{"compound": "CsK2TaSe4", "space_group": "#40", "method": "r2SCAN+rVV10", "net magnetization [μB/atom]": 0.00}